[DFT-r2SCAN] Ti3Sn7O20 in Cmmm, neutral Ti vacancy, site 4l at 0 0.5 0.3, Ti-rich: formation energy E_f = 16.28 eV
[DFT-r2SCAN] O4SnTi in I41md, neutral V_O, site 8b at 0 0.19 0.76, O-rich: formation energy E_f = 4.07 eV
[DFT-r2SCAN] Cu2P7 in C2/m, neutral P vacancy, site 4i at 0.47 0 0.64, P-rich: formation energy E_f = 1.48 eV
[DFT-r2SCAN] YCoGe in Pnma, neutral Y vacancy, Y-rich: formation energy E_f = 3.48 eV